Computed values

At the r²SCAN+rVV10 level, a neutral H interstitial in AsP3 (space group R3) (36-atom cell, As-rich) shows an E_f of 1.00 eV.

According to r²SCAN+SOC, a neutral Cd-on-Hg antisite (next to 1 Se and 3 Te) in Cd4Hg2SeTe5 (space group P3m1) (36-atom cell, from the pure elements) (remark: doubtful: it includes the strain energy of another functional's geometry) has an E_f of -0.74 eV.

At the SCAN+rVV10 level, the V_Ga^0 defect in ordered In0.25Ga0.25Al0.5N (space group Amm2) (32-atom simulation cell, with respect to the elemental phases) (remark: doubtful: it includes the strain energy of another functional's geometry) shows an E_f of 6.72 eV.

At the OFR2 level, the V_Te^0 defect in Ag2HgSnS3Te (space group Cm) (32-atom simulation cell, with respect to the elemental phases) (remark: doubtful: it includes the strain energy of another functional's geometry) shows an E_f of 1.01 eV.

According to PBEsol, a neutral Se-on-Tl antisite in Ni2TlSe2 (space group I4/mmm) (25-atom cell, from the pure elements) has an E_f of 1.15 eV.

According to LDA, the V_Ni^0 defect (site 1 of 2) in Ni2AgCuAl6 (space group P3m1) (40-atom simulation cell, with respect to the elemental phases) (remark: doubtful: it includes the strain energy of another functional's geometry) has an E_f of 2.06 eV.

At the HSE06 level, the V_Si^0 defect (next to 6 Ni and 3 Pt) in Pt3Ni5GeSi3 (space group Pm) (24-atom simulation cell, with respect to the elemental phases) (remark: doubtful: it includes the strain energy of another functional's geometry) shows an E_f of 3.09 eV.

At the optB88-vdW level, the V_Nb^0 defect (site 1 of 3) in ordered Ta0.25Nb0.75P (space group Cm) (24-atom simulation cell, with respect to the elemental phases) (remark: doubtful: it includes the strain energy of another functional's geometry) shows an E_f of 4.15 eV.